Compound, Space group, System, experiment, Method, Remark, Result
TiPbBr₆, #146, -, -, vdW-DF2, -, calculated bandgap energy 1.3 eV
TiLi2Al, Fm-3m, -, -, SevenNet-l3i5 (machine-learned potential), -, isotropic shear modulus μ (Hill approximation) 20.91 GPa; E_VRH 52.49 GPa; elastic modulus C11 40.86 GPa; elastic modulus C12 33.11 GPa; elastic modulus C44 52.61 GPa; νH 0.255
Mo₃TiS₄Se₄, #25, +3% biaxial strain parallel to (010), -, LDA, "doubtful: the average over energy may be far from the value at the Fermi level itself, and can even change the other way", D(E) averaged from about 0.4 eV below to about 0.4 eV above EF 0.344 states/eV per atom
Ti₂HfC₃, #12, +2% axial strain in the [100] direction, -, PBE, -, longest Ti–X distance (X = first-shell neighbor) 2.244 angstrom; average transverse strain -0.423 %
Sn, #220, -, "Sn (α, Fd-3m): band gap = 0.0 eV (0 K)", rSCAN, -, calculated bandgap energy 0.0 eV
BiNaS₂, #123, -, -, PBEsol, -, cell volume per atom 22 Å³/atom
BiSbTe₃, -, "ultrathin sheet, strained +4.5% along both in-plane axes", -, PBEsol, -, ionization potential (IP) 5.4 eV
Bi₂MnTe₄, #166, +3% biaxial strain parallel to (0001), -, LDA, -, magnetization M 0.7 Bohr magnetons per atom
ReWS₂Se₂, #187, -1.6% biaxial strain parallel to (112̄0), -, PBE+D3(BJ), -, strain perpendicular to the (112̄0) plane 0.421 %
Mg₇Li, #187, +1% biaxial strain parallel to (0001), -, r2SCAN, -, lowest optical phonon frequency at Γ (imaginary shown as negative) 102.2 cm⁻¹
GeTi₂O₆, #21, -, -, HSE06, -, calculated bandgap energy 5.2 eV
WMoSe₄, -, ultrathin sheet, -, PBE, -, ionization potential (IP) 5.2 eV